* niobium-doped WSe$_{2}$ with a dopant concentration of 10^20.6 cm⁻³, grown at 1100 °C and anion share 0.6: HSE06 with charged-cell correction acceptor level 0.139 eV
* crystal of CuGaO$_{2}$ grown at anion share 0.7, copper share 1 and a temperature of 520 °C, with magnesium doping of 10^20.6 per cm³: our DFT code (r2SCAN) acceptor level 0.452 eV
* GeO2, doped with 10^15.5 cm⁻³ Al, grown at 1000 °C with anion share 1 and 10^0 bar of hydrogen, annealed at 1000 °C: VASP (PBEsol with hybrid band edges) (remark: hydrogen from H2 or its compound with the anion, whichever gives it the lower chemical potential) acceptor level 0.313 eV
* cubic phase of BN grown with anion share 1 at 1700 °C and containing beryllium impurities at 10^19.4 per cm³: VASP (PBEsol) acceptor level 0.174 eV
* CuGaS2, doped with 10^20 cm⁻³ Zn, grown at 950 °C with anion share 1 and copper share 1: VASP (PBEsol) acceptor level 0.0851 eV, supersaturation -0.345 eV
* CuInSe2, doped with 10^18.5 cm⁻³ Zn, grown at 550 °C with anion share 1 and copper share 0.3: VASP (PBEsol) acceptor level 0.0386 eV
* sodium-doped Cu$_{2}$O with a dopant concentration of 10^18 cm⁻³, annealed at 400 °C after growth at 680 °C, an anion share of 0 and a hydrogen partial pressure of 10^−2 bar: HSE06 with PBEsol spin-orbit and vibrational shifts (remark: hydrogen from H2 or its compound with the anion, whichever gives it the lower chemical potential) acceptor level 0.145 eV
* GaAs, doped with 10^20.1 cm⁻³ Be, grown at 900 °C with anion share 0.56: HSE (33% exact exchange) with PBEsol spin-orbit shift acceptor level 0.0205 eV